DFT results

When H interstitial in amorphous Ga-Zn-O (Ga:Zn = 1:5) (average over samples) is calculated with DD-PBE0 (remark: a learned potential made the glass; not checked against measurements), the depth of the (+1/-1) level below the conduction band edge with each charge state at its most stable site and only the hydride counted at -1 is -0.11 eV.
When O interstitial in amorphous In-Zn-O (In:Zn = 5:1) (peroxide dumbbell when relaxed at charge 0, O–In 2.26/2.33 Å at one end, O–Zn 2.06 Å and O–In 2.29/2.36 Å at the other) is calculated with HISS (remark: a learned potential made the glass; not checked against measurements, and a related check on crystals missed; a single hole may be bound too weakly; one site in one model), the effective correlation energy U_eff is -0.89 eV.
We ran transition-state theory on HSE06-D3(BJ)//r²SCAN+rVV10 with a CCSD(T) cluster correction on the reaction O-H* + Si2H6 → O-SiH2(SiH3)* + H2 (first ligand exchange) on a-SiO2 at a surface coverage of 4.1 OH/nm² (cell area 1.45 nm²) (remark: r2SCAN+rVV10 missed its lab check on barriers; one patch of a glass that a learned potential made) and found that its log10 reaction rate (s⁻¹ per free site, from the gas, 1 Torr, 100 °C) is -15.5, its log10 reaction rate (s⁻¹ per free site, from the gas, 1 Torr, 200 °C) is -12.1, its log10 reaction rate (s⁻¹ per free site, from the gas, 1 Torr, 300 °C) is -9.9, its log10 reaction rate (s⁻¹ per free site, from the gas, 1 Torr, 400 °C) is -8.3, its log10 k for the surface reaction of the adsorbed reactant (k in s⁻¹, 100 °C) is -12.8 and its log10 k for the surface reaction of the adsorbed reactant (k in s⁻¹, 200 °C) is -7.9.
When a Hf atom (bonded to 5 O at 1.96 to 2.11 Å; 2.0 Å into the amorphous HfO2 from the interface) in a stack of HfO2/In-terminated InP(001) is calculated with HSE06 ΔSCF (remark: atoms' shifts narrowly missed their lab check; one small model of the interface; the frozen core made Hf's shifts 21% too large in test molecules), the Hf 4f BE shift (reference: mean peak position inside the amorphous HfO2 film) is -0.30 eV.
We ran B2GP-PLYP-D3(BJ)//ωB97X-D3(BJ) on gaseous AuCl(PH3) (name: chloro(phosphine)gold) (remark: not checked against measurements; the ion may have a lower form) and found that its adiabatic electron affinity (AEA) is 0.21 eV and its anion vertical detachment energy is 1.42 eV.
When the gas-phase dissociative electron attachment e⁻ + Ir(hfac)(CO) → Ir(CO) + hfac⁻ (hfac: hexafluoroacetylacetonato) is calculated with PBE0-D3(BJ)//ωB97X-D3(BJ) (remark: not checked against measurements), the thermochemical threshold at 0 K is -0.24 eV.
When a carbon atom occupying a silicon lattice site in CaSi2 (calcium silicide) [R-3m] (Si site, Wyckoff 6c, nearest neighbor Si, dNN = 2.38 Å) is calculated with r²SCAN + defect scattering theory (remark: not checked against measurements), the direction-averaged residual resistivity per atomic percent in the dilute limit is 40.1 μΩ cm per at.%, the specific residual resistivity along the a axis (dilute limit) is 28.1 μΩ cm per at.% and the residual resistivity increase per at.% of defects along [001], dilute limit is 64.1 μΩ cm per at.%.
When an O atom (bonded to 1 In, 1 Ga and 1 Zn at 1.82 to 2.15 Å) in amorphous oxide with a metal composition of In:Ga:Zn = 2:1:1 (quenched structure 1, no defects) is calculated with r²SCAN with semicore states (remark: such values missed their lab check; a learned potential made the glass), the ¹⁷O quadrupole coupling constant (C_Q) is 3.76 MHz.
When the reaction Ta(NH)Cl* → TaCl* + NH* on N-terminated ε-TaN(10-11) is calculated with harmonic transition-state theory on optB88-vdW//rev-vdW-DF2 (remark: the same calculation in rev-vdW-DF2 missed its lab check on barriers; the saddle has no imaginary mode on a rigid slab), the log10 of the forward rate constant in s⁻¹ at 200 °C is 4.2, the log10 of the forward rate constant in s⁻¹ at 300 °C is 5.7, the log10 of the forward rate constant in s⁻¹ at 400 °C is 6.7 and the log10 of the backward rate constant in site⁻¹ s⁻¹ at 300 °C and unit coverages is 7.9.
We ran PBE0-D3(BJ) on gaseous WF6(SMe2) and found that its closest W-F separation between the central atom and its ligands is 1.850 angstrom, its longest W–F coordination distance at the W center is 1.867 angstrom, its W-S internuclear separation (center-ligand) is 2.719 angstrom, its IAO atomic charge at the W center is 2.38 e and its QTAIM atomic charge q(W) at the central atom is 3.43 e.
We ran optB88-vdW//rev-vdW-DF2 on Ru(chd)(CO)3 adsorbed on Ru(0001) precovered with 7.5 O per nm² (1.59 nm² cell, chd: 1,3-cyclohexadiene) (remark: the same calculation in rev-vdW-DF2 missed its lab check on clean surfaces) and found that its E_ads (negative if bound) is -2.42 eV and its change in adsorption energy relative to the clean surface (positive = weaker binding) is 1.02 eV.
We ran r2SCAN on an In atom (bonded to 4 O; 3.15 Å from the defect) at an O vacancy (charge 0; the missing O was bonded to 2 In, 1 Ga and 1 Zn; nearest metals Ga at 1.6 Å, Zn at 1.7 Å, In at 2.5 Å, In at 3.2 Å and Ga at 3.8 Å) in a-InGaZnO4 at a low density of 5.24 g/cm³ (remark: such values missed their lab check, which had only other elements; a learned potential made the glass) and found that its ¹¹⁵In quadrupolar coupling constant C_Q is -301 MHz and its electric-field-gradient (EFG) asymmetry η is 0.73.
We ran r²SCAN-D4//ωB97X-D3(BJ) on the gas-phase dissociative electron attachment e⁻ + GeMe2F → GeMe2 + F⁻ (remark: not checked against measurements; a structure keeps a stray imaginary mode) and found that its thermochemical threshold at 0 K is 1.27 eV.
When hydrogen in an interstitial position complexed with hydrogen in an interstitial position in MgO (magnesium oxide) [Fm-3m] (charge +1, spin 1/2, about D2h symmetry) is calculated with HSE06 (remark: this charge is never the stable one), the total spin-up minus spin-down population of the H atoms is 0.40 electrons, the total spin-up minus spin-down population of the Mg atoms is 0.07 electrons and the total spin-up minus spin-down population of the O atoms is 0.53 electrons.
We ran r²SCAN + Boltzmann transport with a constant mean free path on intermetallic NiBe [Pm-3m] (structure optimized with r2SCAN) (remark: not checked against measurements; the lattice has imaginary phonons at 295 K in one or more functionals) and found that its relative resistivity change in a transverse magnetic field (orbital effect, averaged over three axes, B times mean free path of 100 T nm) is 0.72 %, its relative resistivity change in a transverse magnetic field (orbital effect, averaged over three axes, B times mean free path of 1000 T nm) is 22 %, its orbital contribution to the longitudinal magnetoresistance at Bλ = 100 T nm, averaged over x, y and z is 0.077 % and its orbital contribution to the longitudinal magnetoresistance at Bλ = 1000 T nm, averaged over x, y and z is 2.0 %.
When HfO2 in space group Pca2₁ (No. 29) (stress-free, uniform polarization reversal with oxygen crossing the cation planes, through Pbcm) is calculated with r²SCAN+rVV10 (remark: this method missed its lab check; real films switch at far lower fields), the forward intrinsic coercive field (maximum-slope estimate from the switching path) is 17.5 MV/cm and the intrinsic Ec from the steepest slope of the path (backward) is 17.5 MV/cm.
When a single silicon atom on the (111) face of copper is calculated with RPBE (remark: the same calculation in r2SCAN+rVV10 missed its lab check on barriers), the adatom migration barrier for hopping in the most favorable direction is 0.056 eV.
We ran r²SCAN+rVV10 on scandium- and tantalum-doped TiO2 anatase (4 Sc and 4 Ta in place of titanium in 8 formula units) (most stable configuration found, cell and ions fully relaxed, P2/c symmetry) (remark: not checked against measurements) and found that its smallest unit-cell parameter is 3.925 angstrom, its middle lattice parameter is 3.925 angstrom, its longest lattice parameter is 10.184 angstrom, its V per formula unit is 39.21 Å3 and its largest deviation of an atom from its ideal position is 0.09 angstrom.
We ran r2SCAN on a Ga atom (with a share of the trapped electrons; neighbours O at 1.85, 1.87 and 1.98 Å; nearest metal In at 2.67 Å; 4.91 Å from the defect) at an O vacancy holding one H (charge -1; as H on metal; the missing O was bonded to 3 In and 1 Ga; nearest metals Ga at 1.7 Å, In at 2.4 Å, In at 2.6 Å, In at 2.9 Å and In at 3.4 Å) in amorphous In-Ga-Zn oxide (In:Ga:Zn = 3:1:1) (remark: not checked against measurements; a learned potential made the glass; it may ionize in a larger cell; metals trap two of the electrons, and in HSE06 such forms are almost never as stable as charge +1; includes a lasting rearrangement of the glass; without the cell's charged background, about 0.2 eV higher per unit of positive charge; with the core hole its sign may differ) and found that its initial-state Ga 1s core-level shift (CLS) from the mean Ga binding energy in the defect-free film is -0.20 eV and its Ga 1s BE shift (initial state only, same atom, defective minus pristine) is 0.00 eV.
When the reaction Zr(CH3)* + F* + Al(CH3)3(g) → Zr(CH3)2* + AlF(CH3)2(g) at a top Zr atom (originally bonded to 6 F) on (100) surface of β-ZrF4 (1.54 nm² supercell) is calculated with HSE06-D3(BJ)//r²SCAN+rVV10 (remark: not checked against measurements), the reaction energy for uptake of the ligand is 0.44 eV.
When the asymmetric 27.8° grain boundary (2 -8 7)/(-10 4 1) (Σ13) in fluorite PtAl2 is calculated with LAK + Landauer transport (remark: the same calculation in r2SCAN missed its lab check on pure metals' clean boundaries; may depend on the cell's size), the specific resistance is 0.988 fΩ m², the average probability that an electron coming from the (2 -8 7) grain is reflected is 46.9 %, the average probability that an electron coming from the (-10 4 1) grain is reflected is 47.7 % and the Landauer conductance per unit area is 0.4789 ×10¹⁵ S/m².
When an O atom (bonded to 2 In, 1 Ga and 1 Zn; 2.90 Å from the defect) at an O vacancy holding two H (charge +2; as one H on metal and a hydroxyl; the missing O was bonded to 2 In, 1 Ga and 1 Zn; nearest metals Zn at 1.9 Å, In at 2.2 Å, Ga at 2.4 Å, In at 2.6 Å and Zn at 3.2 Å) in amorphous oxide with a metal composition of In:Ga:Zn = 2:1:2 is calculated with HSE06 on r²SCAN geometries (remark: such values missed their lab check; a learned potential made the glass), the ¹⁷O quadrupole coupling constant (C_Q) is -1.89 MHz.
When the reaction CHBr2⁺(g) → CHBr(g) + Br⁺(g) is calculated with ωB97M-V//ωB97X-D3(BJ) (remark: not checked against measurements; a ground state's spin is unsure), the dissociation energy at 0 K is 6.57 eV.
When CH2OH* → HCHO* + H* on the Ni/Si-terminated NiSi(010) surface (lattice parameters b < a < c) is calculated with harmonic transition-state theory on r²SCAN+rVV10//rev-vdW-DF2 (remark: the same calculation in rev-vdW-DF2 missed its lab check on barriers), the log10 of the forward rate constant in s⁻¹ at 200 °C is 10.6, the log10 of the forward rate constant in s⁻¹ at 300 °C is 11.1, the log10 of the forward rate constant in s⁻¹ at 400 °C is 11.4 and the log10 of the backward rate constant in site⁻¹ s⁻¹ at 300 °C and unit coverages is 1.5.
We ran r²SCAN+rVV10 on Mg-Si codoped zincblende AlN with 16.7% and 16.7% of the cations replaced, respectively (fully relaxed, single Al32Mg8Si8N48 SQS) and found that its effective coordination number of aluminum is 3.9, its mean interatomic distance from Al to its bonded neighbors is 1.887 angstrom, its effective coordination number of silicon is 3.9, its mean interatomic distance from Si to its bonded neighbors is 1.772 angstrom, its effective coordination number of magnesium is 3.9 and its mean interatomic distance from Mg to its bonded neighbors is 2.027 angstrom.
When Al-substituted Ga0.75Sc0.25N in the layered hexagonal phase, kept flat, with Al at 16.7% cation-site occupancy (fully relaxed, single Ga28Sc12Al8N48 SQS) is calculated with r²SCAN+rVV10, the a lattice parameter is 3.411 angstrom and the c-axis lattice constant is 4.491 angstrom.
We ran B2GP-PLYP-D3(BJ)//ωB97X-D3(BJ) on the Rh(OAc)2 + H channel of gas-phase RhH(OAc)2 dissociation (remark: not checked against measurements) and found that its energy required to break the bond at T = 0 K is 2.57 eV.
We ran r²SCAN+rVV10 on rescaled rev-vdW-DF2 geometries on Ge_Si in PtSi(011) (Si termination, depth 3.1 Å) (indexed with b < a < c) (remark: the same calculation in rev-vdW-DF2 missed its lab check on pure metals) and found that its substitution energy of Ge for Si relative to bulk Ge and bulk Si is 0.57 eV and its segregation energy relative to the equivalent site 5.1 Å below the surface (negative if this site is favored) is 0.10 eV.
We ran RPBE + a Boltzmann size-effect model on LuNi2Si2 (lutetium nickel silicide) [I4/mmm] (orientation-averaged, single crystal, diffuse surface scattering (p = 0)) (remark: not checked against measurements; its bulk resistivity comes from a calculation that missed its lab check) and found that its 295 K resistivity of a 5 nm-thick film is 29.0 μΩ-cm, its 295 K resistivity of a 10 nm-thick film is 23.6 μΩ-cm, its 295 K resistivity of a 20 nm-thick film is 20.8 μΩ-cm and its 295 K resistivity of a 50 nm-thick film is 19.2 μΩ-cm.
When the CH3NH2/Mo(111) adsorption system is calculated with detailed balance with unit sticking on r²SCAN+rVV10//rev-vdW-DF2 (remark: the same calculation in rev-vdW-DF2 missed its lab check on binding energies), the log10 of the desorption rate constant in s⁻¹ at 200 °C is 2.1, the log10 of the desorption rate constant in s⁻¹ at 300 °C is 4.5 and the log10 of the desorption rate constant in s⁻¹ at 400 °C is 6.1.
When interstitial copper (Cu_{i}) diffusion in hexagonal GeO2 (path: the lowest for long-range travel along one line, charge +1) is calculated with PBEsol (remark: not checked against measurements), the Em is 0.23 eV, the migration volume ΔVm = ∂Em/∂P is 2.3 Å3, the biaxial strain sensitivity of the activation energy for migration, (001) plane, tension positive is -13 meV/%, the min. dE_m/dε over orientations (uniaxial stress ∥ [100], tensile ε > 0) is -19 meV/% and the largest (most positive) strain coefficient of the migration energy among orientations, under uniaxial tension along [100] is 8 meV/%.
When gaseous VH (name: vanadium monohydride) is calculated with binary-encounter-Bethe (BEB) theory on Hartree-Fock orbitals with an ωB97M-V threshold (remark: not checked against measurements; Hartree-Fock's electronic state may differ from DFT's), the electron-impact total ionization cross section (TICS) at 50 eV is 5.09 Å², the electron-impact total ionization cross section (TICS) at 70 eV is 4.97 Å², the electron-impact total ionization cross section (TICS) at 100 eV is 4.63 Å², the electron-impact total ionization cross section (TICS) at 200 eV is 3.58 Å², the electron-impact total ionization cross section (TICS) at 500 eV is 2.12 Å² and the electron-impact total ionization cross section (TICS) at 1000 eV is 1.30 Å².